Crystal  Case  Theory  Remark  ¹⁷O NMR quadrupolar coupling parameter C_Q [MHz]  Quadrupole asymmetry parameter η
amorphous InGaZnO4 of low density (4.75 g/cm³)  O atom (neighbours In at 2.09 Å (which has 5 O), In at 2.12 Å (5 O), In at 2.15 Å (4 O); 2.46 Å from the defect) at an O vacancy (charge 0; the missing O was bonded to 3 In; nearest metals In at 1.7 Å, In at 1.9 Å, In at 2.0 Å, Zn at 3.1 Å and Zn at 3.4 Å)  HSE06 on r2SCAN geometries  such values missed their lab check; a learned potential made the glass  3.87  0.67